Calculated properties

InGaZnO₄ in the amorphous phase, In atom (bonded to 5 O; 3.35 Å from the defect) at an O vacancy holding one H (charge -1; as H on metal; the missing O was bonded to 1 Ga and 3 Zn; nearest metals Zn at 1.6 Å, Zn at 1.8 Å, Ga at 1.9 Å, Zn at 2.0 Å and In at 3.4 Å) by r²SCAN (remark: such values missed their lab check, which had only other elements; a learned potential made the glass; metals trap two of the electrons, and in HSE06 such forms are almost never as stable as charge +1) -> ¹¹⁵In quadrupole coupling C_Q (eQV_zz/h) -127 MHz, EFG asymmetry parameter η 0.81
amorphous In-Ga-Zn oxide (In:Ga:Zn = 5:1:3), In atom (bonded to 5 O at 2.05 to 2.38 Å), defect-free, quenched sample 5 by HSE06 on r2SCAN geometries (remark: such values missed their lab check, which had only other elements; a learned potential made the glass; the sign means little, as η is near 1) -> ¹¹⁵In quadrupole coupling C_Q (eQV_zz/h) -263 MHz
amorphous In-Ga-Zn oxide (In:Ga:Zn = 10:1:1), In atom (bonded to 6 O at 2.16 to 2.28 Å), defect-free, quenched sample 7 by HSE06 on r2SCAN geometries (remark: such values missed their lab check, which had only other elements; a learned potential made the glass) -> ¹¹⁵In quadrupole coupling C_Q (eQV_zz/h) -138 MHz
amorphous oxide of In and Zn in the atomic ratio 5:1, In atom (neighbours O at 2.17, 2.17, 2.17, 2.18, 2.20 and 2.23 Å; nearest metal In at 3.06 Å; 3.67 Å from the defect) at an O vacancy (charge +2; the missing O was bonded to 3 In; nearest metals In at 2.3 Å, In at 2.5 Å, In at 3.0 Å, In at 3.6 Å and In at 3.7 Å) by HSE06 on r2SCAN geometries (remark: such values missed their lab check, which had only other elements; a learned potential made the glass; includes a lasting rearrangement of the glass) -> ¹¹⁵In quadrupole coupling C_Q (eQV_zz/h) 150 MHz, EFG asymmetry parameter η 0.68
amorphous oxide of In and Ga in the atomic ratio 3:1, In atom (bonded to 5 O and 1 H; to 5 O without the defect; 1.94 Å from the defect) at interstitial H (charge -1; as H on metal; nearest metals In at 1.8 Å, In at 1.9 Å, Ga at 2.8 Å, In at 3.1 Å and In at 3.4 Å) by LAK on r2SCAN geometries (remark: such values missed their lab check, which had only other elements; a learned potential made the glass; usually not the lowest form at this charge) -> ¹¹⁵In quadrupole coupling C_Q (eQV_zz/h) 133 MHz
In₂O₃ in the amorphous phase, In atom (bonded to 5 O at 2.07 to 2.20 Å), defect-free, quenched sample 5 by HSE06 on r2SCAN geometries (remark: such values missed their lab check, which had only other elements; a learned potential made the glass) -> ¹¹⁵In quadrupole coupling C_Q (eQV_zz/h) 192 MHz
amorphous oxide of In and Zn in the atomic ratio 2:1, In atom (bonded to 6 O; 2.72 Å from the defect) at interstitial H (charge -1; as a hydroxyl; nearest metals Zn at 2.3 Å, Zn at 2.4 Å, Zn at 2.7 Å, In at 2.7 Å and In at 3.0 Å) by r²SCAN (remark: such values missed their lab check, which had only other elements; a learned potential made the glass; it may ionize in a larger cell; metals trap two of the electrons, and in HSE06 such forms are almost never as stable as charge +1) -> ¹¹⁵In quadrupole coupling C_Q (eQV_zz/h) 136 MHz, EFG asymmetry parameter η 0.63
amorphous In-Ga-Zn-O (In:Ga:Zn = 2:1:2), In atom (bonded to 6 O; to 5 O without the defect; 2.65 Å from the defect) at interstitial H (charge -1; as a hydroxyl; nearest metals In at 2.7 Å, Zn at 2.7 Å, Zn at 2.7 Å, Ga at 2.9 Å and Zn at 3.0 Å) by LAK on r2SCAN geometries (remark: such values missed their lab check, which had only other elements; a learned potential made the glass; metals trap two of the electrons, and in HSE06 such forms are almost never as stable as charge +1; includes a lasting rearrangement of the glass) -> ¹¹⁵In quadrupole coupling C_Q (eQV_zz/h) -198 MHz
amorphous In-Ga-Zn oxide (In:Ga:Zn = 3:1:1), In atom (bonded to 5 O; to 6 O without the defect; 2.46 Å from the defect) at an O vacancy holding one H (charge +1; as H on metal; the missing O was bonded to 2 In and 2 Zn; nearest metals Zn at 1.7 Å, Zn at 1.8 Å, In at 2.5 Å, In at 2.7 Å and Zn at 3.6 Å) by r²SCAN (remark: such values missed their lab check, which had only other elements; a learned potential made the glass) -> ¹¹⁵In quadrupole coupling C_Q (eQV_zz/h) -258 MHz, EFG asymmetry parameter η 0.88
amorphous In-Ga oxide (In:Ga = 1:5), In atom (bonded to 5 O and 1 H; to 5 O without the defect; 1.99 Å from the defect) at an O vacancy holding two H (charge 0; as two H on metals; the missing O was bonded to 1 In and 2 Ga; nearest metals Ga at 2.0 Å, In at 2.0 Å, Ga at 2.4 Å, Ga at 3.0 Å and Ga at 3.2 Å) by LAK on r2SCAN geometries (remark: such values missed their lab check, which had only other elements; a learned potential made the glass) -> ¹¹⁵In quadrupole coupling C_Q (eQV_zz/h) 181 MHz
amorphous In-Ga-Zn-O (In:Ga:Zn = 1:3:2), In atom (bonded to 5 O at 2.04 to 2.18 Å), defect-free, quenched sample 8 by HSE06 on r2SCAN geometries (remark: such values missed their lab check, which had only other elements; a learned potential made the glass) -> ¹¹⁵In quadrupole coupling C_Q (eQV_zz/h) -126 MHz
amorphous In-Ga-Zn oxide (In:Ga:Zn = 1:2:1), In atom (bonded to 5 O; to 6 O without the defect; 2.31 Å from the defect) at an O vacancy holding one H (charge -1; as H on metal; the missing O was bonded to 2 In and 1 Ga; nearest metals Zn at 1.6 Å, Ga at 1.7 Å, In at 2.3 Å, In at 2.5 Å and In at 3.7 Å) by HSE06 on r2SCAN geometries (remark: such values missed their lab check, which had only other elements; a learned potential made the glass; metals trap two of the electrons, and in HSE06 such forms are almost never as stable as charge +1; the sign means little, as η is near 1) -> ¹¹⁵In quadrupole coupling C_Q (eQV_zz/h) 62 MHz